formula; symmetry; case; experimental value; method; remark; result
RbNa2H3; Immm; -; -; PBEsol; -; volume 18.0 Å³ per atom
NaTlCdTe2; C2/m; -; -; HSE06; -; calculated smallest direct gap 1.712 eV
CaAg₂Se₂; P3̄m1; -; -; vdW-DF-C09; -; formation energy -0.87 eV per atom
Mo2Sn3Pb; Fmm2; -; -; r2SCAN+SOC; -; "density of states within about 0.4 eV of the Fermi level 0.465 states/eV per atom; energy of mixing from MoSn2 and MoPb2 in the I4/mcm structure 11.41 meV/atom"
nickel oxide (NiO); Cmcm; -; NiO (phase not stated): band gap 3.7 eV (from high-temperature measurements, conductivity and photoconductivity); HSE06; -; calculated band gap 3.45 eV
Rb4SeTe; R-3m; -3.6% biaxial strain in the (11-20) plane, other dimensions held; -; r²SCAN; -; "lowest optical phonon at the zone centre (negative if imaginary) 31.17 cm⁻¹; mean electronic relative permittivity 3.212; long-wavelength refractive index (mean over directions) 1.792"
Ag₂ZnSn; Cmmm; -; -; PBEsol+SOC; doubtful; mean Fermi velocity 9.766 10⁵ m/s
SrCuAgGeS3Se; P1; -; -; PET-OMAD-S (machine-learned potential); -; lowest optical phonon at the zone centre (negative if imaginary) 37.09 cm⁻¹